{"formula": "SnSi3CGe3", "sg": "No. 8", "xc": "DFT-PBEsol", "lattice constant a [Å]": 12.56, "cell parameter along the b axis [Å]": 3.835, "unit-cell parameter c [Å]": 6.634, "crystal density [g/cc]": 4.564, "average nearest-neighbor distance ⟨dNN⟩ [Å]": 2.186, "interaxial angle β in the conventional cell [deg]": 99.71}